Formula	Symmetry	System	Theory	Remark	Bulk modulus [GPa]
BaKAs	F-43m, #216	with the lattice vectors of KBaSb	CAM-B3LYP	-	12
Sr2CdO3	I4/mmm	-	vdW-DF-C09	-	108
PdTe	F-43m, #216	-	optB88-vdW	-	65
Cr8TaZr3	R3m, #160	-	SevenNet-0 (machine-learned potential)	-	195
Cs2TlBr3	Immm	-	vdW-DF2	-	17
BiSb3P4S4	P1, #1	-	rVV10	-	21
Pb4Fe	P4/mcc, #124	-	HSE06	doubtful	39
SnGaMn4	Cmmm, #65	-	SevenNet-l3i5 (machine-learned potential)	doubtful: it relaxed to a cell whose proportions differ from the given one's by over 8%	106
GaAg2Mg6	P-3m1, #164	-	PET-MAD-S 1.6 (machine-learned potential)	-	54
Al3GaNb2	R-3m, #166	-	PET-MAD-S 1.6 (machine-learned potential)	-	143
SnHg2SiP4	I-4, #82	-	PBEsol	-	74
VNbLi2S4	P-6m2, #187	-	LDA	-	94